1. α-cristobalite SiO2(101) with 4.9 single silanols per nm², reaction O-H* + InCl3 → O-InCl2* + HCl (first ligand exchange), 1.63 nm² cell: transition-state theory on RPBE//r²SCAN+rVV10 (remark: r2SCAN+rVV10 missed its lab check on barriers; the products lie above the transition state) decadic logarithm of the rate of passage over the barrier (s⁻¹ per empty site) starting from gas at 1 Torr and 400 °C -3.0, common logarithm of the rate coefficient in s⁻¹ for reaction from the adsorbed state at T = 100 °C 0.1, common logarithm of the rate coefficient in s⁻¹ for reaction from the adsorbed state at T = 200 °C 2.6, common logarithm of the rate coefficient in s⁻¹ for reaction from the adsorbed state at T = 300 °C 4.3, common logarithm of the rate coefficient in s⁻¹ for reaction from the adsorbed state at T = 400 °C 5.4
2. Si(100)-(2×1) passivated with one H per dimer atom (two per dimer), etch step (*Ge)2(*SiH)SiH + H2O2(g) → (*Ge)(*SiH)SiH(OH) + *Ge(OH) (H2O2 breaking the Si-Ge back bond; Ge in place of two of the site's Si neighbours), surface unit cell of 1.18 nm²: transition-state theory on RPBE//r²SCAN+rVV10 (remark: r2SCAN+rVV10 missed its lab check on barriers; a lower path may exist; a structure isn't fully relaxed) log10 of the rate in s⁻¹ at which a free site reacts over the barrier with the gas at 1 Torr, 25 °C -15.6, log10 of the rate in s⁻¹ at which a free site reacts over the barrier with the gas at 1 Torr, 250 °C -7.9, log10 of the rate in s⁻¹ at which a free site reacts over the barrier with the gas at 1 Torr, 600 °C -3.6
3. clean Si(001)-(2×1) surface, reaction NH3(g) → NH2* + H* (dissociative adsorption; NH2 goes to the Si atom and H to the Ge atom) at neighbouring atoms of two dimers in one row (bare Si and bare Ge), surface cell area 2.36 nm²: transition-state theory on r²SCAN+rVV10 (remark: this method missed its lab check on barriers; a state with two lone dangling bonds may have a lower, spin-polarized form) decadic logarithm of the rate per available site in 1/s, from the gas phase over the barrier, at 1 Torr and 800 °C 4.8, decadic logarithm of the rate per available site in 1/s, from the gas phase over the barrier, at 1 Torr and 1000 °C 4.4